Task: estimate the HSE06 on r2SCAN geometries result for an O atom (bonded to 2 In and 1 Zn; 3.01 Å from the defect) at an O vacancy holding one H (charge -1; as H on metal; the missing O was bonded to 2 In and 1 Ga; nearest metals Ga at 1.6 Å, In at 2.1 Å, In at 2.7 Å, Ga at 3.5 Å and Ga at 3.6 Å) in a-InGaZnO4 cooled at a rate of 270 × 10¹² K/s (remark: such values missed their lab check; a learned potential made the glass; it may ionize in a larger cell; metals trap two of the electrons, and in HSE06 such forms are almost never as stable as charge +1).
Answer: NQCC C_Q for ¹⁷O 5.75 MHz